{"compound": "SrPbGe", "space_group": "Pnma", "method": "EV93", "mean density of states in a window of roughly ±0.4 eV centred on E_F [states/eV per atom]": 0.535}